Simulation summary

| formula | symmetry | case | theory | remark | result |
|---|---|---|---|---|---|
| AlSc₂N | #15 | - | r²SCAN | - | formation energy per atom -1.24 eV/atom |
| Rh₅VMg₂B₂(311) surface | #127 | - | PBEsol | - | surface energy γ 2.34 J/m^2 |
| GaY₃O₆ | #36 | - | TASK | - | calculated smallest vertical gap minus fundamental gap at the TASK level 0.12 eV |
| AlZn₂AgSe₄ | #121 | - | r²SCAN+rVV10 | - | theoretical density 5.17 g/cm³; energy above the lowest-energy combination of other phases 10 meV/atom; atomization energy per atom 3.40 eV/atom |
| ilmenite silver bismuthate | - | - | r²SCAN | only rough, in a semimetal | second-highest principal plasma energy divided by the highest 1 |
| In₄Ni₂Mn | #123 | - | r²SCAN | - | shear elastic modulus 44 GPa; Young's modulus 114 GPa |
| isokite (CaMgPO₄F) | - | - | HSE06 | - | calculated smallest direct gap 7.69 eV |
| NbBiBa₂O₆(112̄0) surface | #148 | - | r²SCAN | - | IP 5.65 eV |
| In₂MgCu₂S₅ | #20 | - | at 0 K, r²SCAN | - | largest clamped electro-optic coefficient 1.63 pm/V; clamped Pockels figure of merit n³r maximised over direction 32.3 pm/V; maximum clamped EO figure of merit n³r/εr (εr in the field direction) 3.28 pm/V |
| PrY3Zn2 | P4/mmm | - | r²SCAN | - | chroma C* 1; CIELAB lightness 77; CIELAB a* 1; CIELAB yellow-blue coordinate b* -1; smallest principal value of ħω_p 2.03 eV; second-highest principal plasma energy divided by the highest 0.74 |
| ZnRbCl₃ | #36 | - | HSE06 | - | calculated smallest direct gap 5.85 eV; calculated SOC-corrected band gap 5.83 eV |
| ilmenite-type cadmium metastannate | - | - | HSE06 | - | phonon thermal conductivity along a at 300 K from the BTE with HSE06 force constants 8.21 W/m-K; lattice thermal conductivity κb at 300 K from HSE06 BTE calculations 8.21 W/m-K; c-axis κl at T = 300 K obtained by solving the BTE at the HSE06 level 5.64 W/m-K; Λ at κ_cum/κL = 0.5 (HSE06 phonon BTE, 300 K) 57.1 nm; isotopically pure mean κL at 300 K (HSE06, BTE) 7.45 W/m-K; 4ph share of the total scattering rate of heat-carrying phonons at 300 K (HSE06 phonon BTE) 10.7 % |
| In₅Co₂Zr₄ | #10 | - | r²SCAN+rVV10 | - | width of the hyperbolic energy window 0.00 eV; chroma C* 1; CIELAB lightness 77.6; CIELAB a* 0.00; CIELAB yellow-blue coordinate b* 1; smallest principal value of ħω_p 1.42 eV |
| A-site-ordered perovskite Mn₄Cu₃YO₁₂ | - | temperature: 300, mass of: Y, mass: 200.0 | Boltzmann equation in r²SCAN+U, with Y's mass set to 200 | without scattering by electrons or spins; metallic, and in good metals electrons carry most of the heat; the lattice part leaves out scattering by electrons, so may be too high | b-axis lattice thermal conductivity κl at T = 300 K from Boltzmann transport theory in r2SCAN+U, with one element assigned a different mass 6.53 W/m-K; κph ∥ c (300 K, phonon BTE, r2SCAN+U, mass of one atomic species changed) 6.53 W/m-K |
| AlSc₃N(110) surface | #221 | - | r²SCAN | - | work function 2.69 eV |
| ordered TiGe₁.₅Si₀.₅ | #51 | - | r²SCAN | - | volume 15.6 A^3/atom |